| compound | system | method | result |
|---|---|---|---|
| gaseous Nb(NtBu)(OH)3⁺ | doublet, cation of: (tert-butylimido)trihydroxoniobium | ωB97X-D3(BJ) | Nb-N distance 1.865 Å; shortest Nb-O distance (center to ligand) 1.833 Å; longest Nb-O distance (center to ligand) 1.846 Å; smallest N-Nb-O angle 107 degrees; largest N-Nb-O angle 110 degrees; smallest O-Nb-O angle 108 degrees |
| homogeneous gas-phase protolytic reaction between NbBr₅ and N₂H₄ producing Nb(NH₂NH)Br₄ and HBr | - | ωB97X-D3(BJ) | Nb-N distance (new bond in the first product) 1.92 Å; Nb-N Mayer bond order (new bond in the first product) 1.52; Hirshfeld charge on the Nb in the first product 0.63 e; H-Br distance (new bond in the second product) 1.42 Å; H-Br Mayer bond order (new bond in the second product) 0.99 |
| third intermediate in the aqueous cleavage of the Nb-N bond of NbO(OH)2-NHNbO(OH)2 (a cluster model of the oxidised surface of a nitride of Nb) by H3PO4 | 3 further explicit waters, etchant at 1 mol/L, a path on which the metal first binds the new group; at this point: with the bond whole and a new group other than water on the metal | B3LYP-D4/C-PCM | Nb-N distance (bond to the leaving group) 2.472 Å |
| gaseous Nb(NH2)3⁺ | doublet, cation of: triamidoniobium | ωB97X-D3(BJ) | Nb-N distance (center to ligand) 1.914 Å; N-Nb-N angle 120 degrees |
| gas-phase ligand exchange Nb((CH3)3CN)(N(CH3)2)3 + SiH2Cl2 → Nb((CH3)3CN)(N(CH3)2)2Cl + SiH2ClN(CH3)2 | - | ωB97X-D3(BJ) | Nb-N distance (reacting bond in the first reactant) 2.00 Å; Nb-N Mayer bond order (reacting bond in the first reactant) 0.85; Hirshfeld charge on the Nb in the first reactant 0.78 e; Si-Cl distance (reacting bond in the second reactant) 2.04 Å; Si-Cl Mayer bond order (reacting bond in the second reactant) 1.18; Hirshfeld charge on the Si in the second reactant 0.35 e |
| reactant complex of the gas-phase ligand exchange Nb((CH3)3CN)(N(CH3)2)3 + Al(CH3)3 → Nb((CH3)3CN)(N(CH3)2)2(CH3) + Al(N(CH3)2)(CH3)2 | singlet state | ωB97X-D3(BJ) | Nb-N distance (bond that the reaction breaks) 2.14 Å; Nb-N Mayer bond order (bond that the reaction breaks) 0.56; Al-C distance (bond that the reaction breaks) 1.99 Å; Al-C Mayer bond order (bond that the reaction breaks) 1.06; Nb-C distance (bond that the reaction forms) 3.53 Å; Nb-C Mayer bond order (bond that the reaction forms) 0.06 |
| gaseous Nb(NtBu)(OEt)3 | - | PBE0-D3(BJ) | Nb-N distance (centre to ligand) 1.751 Å; Nb-O distance (centre to ligand) 1.901 Å; intrinsic atomic orbital charge on the central Nb 1.57 e; Bader charge on the central Nb 2.60 e |
| gaseous Nb(NtBu)(OH)2⁻ | singlet, anion of: (tert-butylimido)dihydroxoniobium | ωB97X-D3(BJ) | Nb-N distance 1.774 Å; Nb-O distance (center to ligand) 1.962 Å; N-Nb-O angle 118 degrees; O-Nb-O angle 124 degrees |
| reactant complex of the gas-phase ligand exchange Nb((CH3)3CN)(N(CH3)2)3 + AlH3 → NbH((CH3)3CN)(N(CH3)2)2 + AlH2(N(CH3)2) | singlet state | ωB97X-D3(BJ) | Nb-N distance (bond that the reaction breaks) 1.96 Å; Nb-N Mayer bond order (bond that the reaction breaks) 1.03; Al-H distance (bond that the reaction breaks) 1.67 Å; Al-H Mayer bond order (bond that the reaction breaks) 0.62; Nb-H distance (bond that the reaction forms) 2.11 Å; Nb-H Mayer bond order (bond that the reaction forms) 0.32 |
| ligand exchange between NbCl₅ and SiH₃N(CH₃)₂ to give Nb(N(CH₃)₂)Cl₄ and SiH₃Cl in the gas phase | - | ωB97X-D3(BJ) | Nb-N distance (new bond in the first product) 1.88 Å; Nb-N Mayer bond order (new bond in the first product) 1.28; Hirshfeld charge on the Nb in the first product 0.76 e; Si-Cl distance (new bond in the second product) 2.05 Å; Si-Cl Mayer bond order (new bond in the second product) 1.13; Hirshfeld charge on the Si in the second product 0.34 e |
| the gas-phase protolysis NbF5 + (CH3)3CNH2 → Nb((CH3)3CNH)F4 + HF | - | ωB97X-D3(BJ) | Nb-N distance (new bond in the first product) 1.92 Å; Nb-N Mayer bond order (new bond in the first product) 1.18; Hirshfeld charge on the Nb in the first product 1.05 e; H-F distance (new bond in the second product) 0.93 Å; H-F Mayer bond order (new bond in the second product) 0.97 |
| the intermediate in the aqueous cleavage of the Nb-N bond of NbO(OH)2-NHNbO(OH)2 (a cluster model of the oxidised surface of a nitride of Nb) by HF | 3 further explicit waters, etchant at 1 mol/L, a path on which the metal first binds the new group; at this point: with the bond whole and a new group other than water on the metal | B3LYP-D4/C-PCM | Nb-N distance (bond to the leaving group) 2.285 Å; Nb-F distance (new bond) 1.974 Å; angle between the new bond and the bond to the leaving group 80 degrees |
| gaseous Nb(NtBu)(OH)2 | name: (tert-butylimido)dihydroxoniobium | ωB97X-D3(BJ) | Nb-N distance 1.747 Å; Nb-O distance (center to ligand) 1.918 Å; N-Nb-O angle 116 degrees; O-Nb-O angle 125 degrees |
| intermediate in the aqueous cleavage of the Nb-N bond of NbO(OH)2-NHNbO(OH)2 (a cluster model of the oxidised surface of a nitride of Nb) by F⁻ | 3 further explicit waters, etchant at 1 mol/L, a path on which the metal first binds the new group; at this point: with the bond whole and a new group other than water on the metal | B3LYP-D4/C-PCM | Nb-N distance (bond to the leaving group) 2.283 Å; Nb-F distance (new bond) 2.000 Å; angle between the new bond and the bond to the leaving group 79 degrees |
| gaseous Nb(NtBu)Br⁺ | doublet, cation of: bromo(tert-butylimido)niobium | ωB97X-D3(BJ) | Nb-N distance 1.692 Å; Nb-Br distance 2.372 Å; Br-Nb-N angle 105 degrees |
| gaseous Nb(NtBu)Cl3⁻ | doublet, anion of: (tert-butylimido)trichloroniobium | ωB97X-D3(BJ) | Nb-N distance 1.750 Å; shortest Nb-Cl distance (center to ligand) 2.398 Å; longest Nb-Cl distance (center to ligand) 2.407 Å; smallest Cl-Nb-Cl angle 95 degrees; largest Cl-Nb-Cl angle 115 degrees; smallest Cl-Nb-N angle 106 degrees |
| transition state in the aqueous cleavage of the Nb-N bond of NbO(OH)2-NHNbO(OH)2 (a cluster model of the oxidised surface of a nitride of Nb) by OH⁻ | 3 further explicit waters, etchant at 1 mol/L, hydrolysis; at this point: Nb-N breaks | B3LYP-D4/C-PCM | Nb-N distance (bond to the leaving group) 2.711 Å; magnitude of the imaginary frequency 222 cm-1 |
| product complex of the gas-phase ligand exchange Nb((CH3)3CN)(N(CH3)2)3 + AlCl3 → Nb((CH3)3CN)(N(CH3)2)2Cl + Al(N(CH3)2)Cl2 | singlet state | ωB97X-D3(BJ) | Nb-N distance (bond that the reaction breaks) 2.30 Å; Nb-N Mayer bond order (bond that the reaction breaks) 0.45; Al-Cl distance (bond that the reaction breaks) 4.77 Å; Al-Cl Mayer bond order (bond that the reaction breaks) 0.00; Nb-Cl distance (bond that the reaction forms) 2.39 Å; Nb-Cl Mayer bond order (bond that the reaction forms) 0.96 |
| gaseous Nb(NEt2)2 | name: bis(diethylamido)niobium | ωB97X-D3(BJ) | Nb-N distance (center to ligand) 1.979 Å; N-Nb-N angle 141 degrees |
| first intermediate in the aqueous cleavage of the Nb-N bond of NbO(OH)2-NHNbO(OH)2 (a cluster model of the oxidised surface of a nitride of Nb) by HF2⁻ | 3 further explicit waters, etchant at 1 mol/L, a path on which the metal first binds the new group; at this point: with the bond whole and a new group other than water on the metal | B3LYP-D4/C-PCM | Nb-N distance (bond to the leaving group) 2.189 Å; Nb-F distance (new bond) 2.007 Å; angle between the new bond and the bond to the leaving group 78 degrees |